DFT results

DFT (PBEsol) gives a neutral As vacancy in Tl3Al3P3SbAs2 in P31m (36-atom cell) (remark: doubtful) a net magnetic moment of the simulation cell (spin only) of 0.248 Bohr magnetons and a largest local magnetic moment (spin contribution) of 0.009 Bohr magnetons.
rev-vdW-DF2 gives a neutral vacant W site (next to 3 Se and 3 Te) in trigonal W2SeTe3 in No. 156 (cell size N_atoms = 24) (remark: doubtful) a net magnetic moment of the simulation cell (spin only) of 0.388 Bohr magnetons and a largest local magnetic moment (spin contribution) of 0.047 Bohr magnetons.
RPBE gives a neutral Al-on-P antisite (site 3 of 3) in triclinic Ga5AlP3As3 in No. 1 (cell size N_atoms = 36) (remark: doubtful) a net magnetic moment of the simulation cell (spin only) of 0.165 Bohr magnetons and a largest local magnetic moment (spin contribution) of 0.025 Bohr magnetons.
DFT (PBE) gives neutral F in an interstitial position in rhombohedral Li2TaNbO6 in No. 146 (cell size N_atoms = 40) a net magnetic moment of the simulation cell (spin only) of 1 Bohr magnetons and a largest local magnetic moment (spin contribution) of 0.086 Bohr magnetons.
rev-vdW-DF2 gives O on the Cl site in cubic Cs2LiInCl6 in No. 225 (16.7% O-doped) a net magnetic moment of the simulation cell (spin only) of 1 Bohr magnetons and a largest local magnetic moment (spin contribution) of 0.615 Bohr magnetons.
DFT (PBEsol) predicts that a neutral vacant Mg site (site 3 of 3) in orthorhombic Mg3CdF8 in No. 47 (cell size N_atoms = 36) (remark: doubtful) has a net magnetic moment of the simulation cell (spin only) of 2 Bohr magnetons.
DFT (PBEsol) gives P on the O site (site 3 of 3) in monoclinic TiSi2O6 in No. 5 (16.7% P-doped) a net magnetic moment of the simulation cell (spin only) of 1 Bohr magnetons and a largest local magnetic moment (spin contribution) of 0.297 Bohr magnetons.
DFT-LDA gives C on the N site in wurtzite InN in No. 186 (25% C-doped) (remark: doubtful) a net magnetic moment of the simulation cell (spin only) of 0.000 Bohr magnetons and a largest local magnetic moment (spin contribution) of 0.000 Bohr magnetons.
DFT (PBEsol) predicts that Cd substituting for Al in InGa2AlO6 in R3 (1 in 4) has a net magnetic moment of the simulation cell (spin only) of 0.999 Bohr magnetons and a largest local magnetic moment (spin contribution) of 0.117 Bohr magnetons.
DFT-LDA predicts that Cd on the In site in rhombohedral InAl3O6 in No. 146 (sublattice concentration 1/4) (remark: doubtful) has a net magnetic moment of the simulation cell (spin only) of 0.000 Bohr magnetons and a largest local magnetic moment (spin contribution) of 0.000 Bohr magnetons.
DFT (PBE) predicts that N on the O site in cubic Ba2ZrSnO6 in No. 225 (sublattice concentration 1/24) has a net magnetic moment of the simulation cell (spin only) of 1 Bohr magnetons and a largest local magnetic moment (spin contribution) of 0.557 Bohr magnetons.
DFT (PBEsol) predicts that a neutral vacant Li site (5-fold site) in monoclinic Li4AgF5 in No. 12 (cell size N_atoms = 30) has a net magnetic moment of the simulation cell (spin only) of 1 Bohr magnetons and a largest local magnetic moment (spin contribution) of 0.207 Bohr magnetons.